* Ba-Ni-Li-Ga compound BaNiLiGa (space group No. 160): rSCAN theoretical band gap 0.00 eV
* lithium radium antimonide Li$_{4}$RaSb$_{2}$ (space group No. 166): PBEsol theoretical band gap 0.45 eV
* Ta-Ru-Cu compound TaRu$_{2}$Cu (space group No. 119), lattice fixed to that of TaRu$_{2}$Pt: PBEsol theoretical band gap 0.00 eV
* Na$_{2}$SnGeTe$_{4}$ (space group No. 42): PBEsol theoretical band gap 0.20 eV